First-principles data

CdSn5Te2S4 (C2/m) by SCAN (remark: doubtful: it includes the strain energy of another functional's geometry) => ΔH_mix relative to CdSn₅Te₆ (C2/m) and CdSn₅S₆ (C2/m) 44.13 meV per atom